Calculated properties

Within r2SCAN+rVV10, cubic LaH₂(111) on hexagonal La(0001) is found to have a work per unit area to separate the interface into two free surfaces of 1.34 J/m2, a minimum atom–atom distance between film and substrate of 2.39 Å and a Φ(LaH₂) − Φ(La) of -0.635 eV.

Within r2SCAN+rVV10, rhombohedral LiRhO₂(10-14) on tetragonal CuGaSe₂(101) is found to have a work per unit area to separate the interface into two free surfaces of 0.820 J/m2, a minimum atom–atom distance between film and substrate of 1.93 Å and an interface dipole potential of -0.750 eV.

rhombohedral Bi₂GeTe₄(0001) on HfO₂(010) [Pbca] was studied in r2SCAN+rVV10, where its work per unit area to separate the interface into two free surfaces equals 0.395 J/m2, its minimum atom–atom distance between film and substrate equals 2.94 Å and its interface dipole potential equals -0.555 eV.

trigonal SrZn₂As₂(0001) on cubic InP(111)A, lattice match 2 was studied in r2SCAN+rVV10, where its work per unit area to separate the interface into two free surfaces equals 1.02 J/m2, its minimum atom–atom distance between film and substrate equals 2.53 Å and its interface dipole potential equals 0.502 eV.

Within r2SCAN+rVV10, I41/amd Sn(110) on Pnma FeB(110), fit 2 is found to have a work per unit area to separate the interface into two free surfaces of 1.95 J/m2, a minimum atom–atom distance between film and substrate of 2.39 Å and a Φ(Sn) − Φ(FeB) of -0.290 eV.

Within r2SCAN+rVV10, fcc Cu(100) on tetragonal PtS(101) (remark: this method failed a lab check: work of separation) is found to have a work per unit area to separate the interface into two free surfaces of 2.20 J/m2.

cubic ZrRu(111) on orthorhombic Cu₃Ge(100) was studied in r2SCAN+rVV10, where its work per unit area to separate the interface into two free surfaces equals 3.59 J/m2, its minimum atom–atom distance between film and substrate equals 2.47 Å and its Φ(ZrRu) − Φ(Cu₃Ge) equals -0.833 eV.

Within r2SCAN+rVV10, tetragonal NbAs(101) on tetragonal BPO₄(100) (remark: this method failed a lab check: work of separation) is found to have a work per unit area to separate the interface into two free surfaces of 0.380 J/m2.

orthorhombic PtO₂(010) on orthorhombic CaSnO₃(001), lattice match 4 was studied in r2SCAN+rVV10, where its work per unit area to separate the interface into two free surfaces equals 2.52 J/m2, its minimum atom–atom distance between film and substrate equals 2.01 Å and its interface dipole potential equals 2.70 eV.

Within r2SCAN+rVV10, 6H SiC(0001)B on Fd-3m ZnGa2O4(111) is found to have a work per unit area to separate the interface into two free surfaces of 4.16 J/m2 and a minimum atom–atom distance between film and substrate of 1.69 Å.

tetragonal TiAl(101) on tetragonal CuAl₂(110) was studied in r2SCAN+rVV10, where its work per unit area to separate the interface into two free surfaces equals 3.10 J/m2, its minimum atom–atom distance between film and substrate equals 2.57 Å and its Φ(TiAl) − Φ(CuAl₂) equals -0.0497 eV.

trigonal BaMg₂P₂(0001) on cubic GaP(111)A, lattice match 3 was studied in r2SCAN+rVV10, where its work per unit area to separate the interface into two free surfaces equals 1.21 J/m2, its minimum atom–atom distance between film and substrate equals 2.56 Å and its interface dipole potential equals -0.945 eV.